{"compound": "pristine am-InGaZnO₄ surface", "system": "surface Zn atom (bonded to 3 O, and to O of the adsorbate; 1.5 Å below the adsorbate-free surface's top heavy atom) beside reacted H2O2 (split into HO2 (on Zn) and H (on O)), coverage 0.86 per nm²", "method": "PBEsol ΔSCF on r2SCAN+rVV10 geometries", "remark": "its lab check passed, but had no case like this; one small patch, and a learned potential made the glass; its calibration, in a metal, may not carry over; other products may be lower", "binding energy E_b of the zinc 2p3/2 level with respect to the vacuum level of the surface without adsorbates (calibrated to one measured line) [eV]": 1027.14}
{"compound": "hydroxylated wurtzite ZnO(0001), with 5.6 bridging OH per nm²", "system": "surface Zn atom (bonded to 3 O, and to O of the adsorbate; 1.4 Å below the adsorbate-free surface's top heavy atom; one of 2 alike) beside reacted acetylacetone (enol) (split into C5H7O2 (on Zn) and H (on O)), coverage 0.92 per nm²", "method": "PBEsol ΔSCF on r2SCAN+rVV10 geometries", "remark": "the slab has an unscreened polarization field; the slab's own field lowers the top's lines by roughly 0.2 eV against the substrate's; its calibration, in a metal, may not carry over; other products may be lower", "binding energy E_b of the zinc 2p3/2 level with respect to the vacuum level of the surface without adsorbates (calibrated to one measured line) [eV]": 1024.22}